DFT results

When F randomly substituted for Rh in cubic metallic rhodium (space group No. 225) (12.0 for every 100 atomic sites of the perfect crystal) is calculated with LDA on PBEsol geometries (remark: the lattice partly rebuilt itself on relaxing), the g(EF), electronic density of states per atom at the Fermi level is 1.2 states/(eV atom). We ran LDA on Sc- and W-codoped o-HfO2 (Pca2₁), Sc at 12.5% and W at 6.25% of the cation sublattice (zero stress, single Hf26Sc4W2O64 SQS, single domain, axis 1 ∥ long axis, axis 3 ∥ P (fluorite reference)) (remark: not checked against measurements) and found that its d33 piezoelectric coefficient is -2.6 pm/V, its d31 piezoelectric coefficient is -3.0 pm/V, its d32 piezoelectric coefficient is -2.0 pm/V, its d15 piezoelectric coefficient is -3.0 pm/V, its d24 piezoelectric coefficient is 7.4 pm/V and its d33,f piezo coefficient of a clamped thin film (c-axis direction) is -4.14 pm/V.